Calculated properties

Ba4Ti3SnO12 (space group P63mc, #186) was studied in r²SCAN+rVV10, where its formation energy equals -3.25 eV per atom.
ReGa3 (space group Pnma, #62) was studied in r2SCAN, where its formation energy equals -0.12 eV per atom.
Within r2SCAN, RbMo2SbO8 (space group P2/c) is found to have a formation energy of -2.00 eV per atom.
K2InGaTe4 (space group I-42m) was studied in r²SCAN+rVV10, where its formation energy equals -0.86 eV per atom.
Within r²SCAN+rVV10, WI4F2 (space group I4/m, #87) is found to have a formation energy of -1.01 eV per atom.
Cs2ZnSiO4 (space group I-4, #82) was studied in LDA, where its formation energy equals -2.38 eV per atom.
Within r²SCAN+rVV10, Rb2NaTlI6 (space group Fm-3m, #225) is found to have a formation energy of -1.05 eV per atom.
Cu3NbSe3S (space group R3m, #160) was studied in r2SCAN, where its formation energy equals -0.64 eV per atom.